NiCoZrSi2 (I-4m2), [001] axis strained uniaxially by -2% by DFT-LDA -> net moment 0.15 μB/atom
NiPb2N2 (Fmmm) by HSE -> net moment 0.00 μB/atom
TaFeF6 (Fm-3m), under uniaxial strain of +2% in the [001] direction, other dimensions fixed by TM -> net moment 0.38 μB/atom
NiAlLa2O6 (C2/m) by DFT-LDA -> net moment 0.10 μB/atom
AgZnPd6Fe4 (I4/mmm) by HSE (remark: doubtful: the cell isn't fully relaxed) -> net moment 1.27 μB/atom
AuNiTe (F-43m), using the NiCuTe cell parameters by WC -> net moment 0.00 μB/atom
Zr2VAl3 (R-3m), +2.4% uniaxial strain along [0001], other dimensions held by TM -> net moment 0.14 μB/atom
SnMnN2 (I-42d), using the ZnSnN2 cell parameters by TASK -> net moment 1.25 μB/atom
chromium(III) nitride (I4/mmm) by vdW-DF-cx -> net moment 0.00 μB/atom
CoPtF6 (R-3), -1.6% biaxial strain in the (10-10) plane by r²SCAN+rVV10 -> net moment 0.38 μB/atom
hcp Co (P63/mmc), +2% uniaxial strain along [1-100], other dimensions held by GGA-PBEsol -> net moment 1.60 μB/atom; vs observed: unstrained Co (hcp, P63/mmc): saturation moment per atom 1.715 μB (0 K)
CuAl2-type iron digermanide, [001] axis strained uniaxially by -2.4% by r²SCAN -> net moment 0.55 μB/atom
Y3CoZn2 (P4/mmm) by HSE -> net moment 0.08 μB/atom
Pd3NiCo4Si4 (I-42m), using the Pt4NiPd3Si4 cell parameters by GGA-PBEsol -> net moment 0.22 μB/atom
CuCo2Ni3 (P-3m1) by WC -> net moment 0.86 μB/atom
CoKO2 (P4/nmm), under biaxial strain of -1% in the (001) plane by AK13 (remark: not the ground state) -> net moment 1.00 μB/atom
V2HfO (Cmmm) by HSE (remark: doubtful: it relaxed to a cell whose proportions differ from the given one's by over 8%) -> net moment 0.24 μB/atom
ZnNi3 (P4/mmm) by GGA-PBEsol -> net moment 0.25 μB/atom
Ba3Ti2S6 (I4/mmm), +0.5% biaxial strain in the (001) plane by r²SCAN -> net moment 0.15 μB/atom
MoMgF6 (R-3) by PBEsol+SOC -> net moment 0.25 μB/atom
CrSrGe (P4/nmm) by AM05 (remark: not the ground state) -> net moment 0.97 μB/atom
MoCrSi4C6 (P3m1) by HSE -> net moment 0.17 μB/atom
VMo2S5Se (P3m1) by HSE06+D3(BJ) -> net moment 0.11 μB/atom
monoclinic wolframite-type cupric tungstate, under biaxial strain of +2% in the (010) plane by DFT-LDA (remark: not the ground state) -> net moment 0.14 μB/atom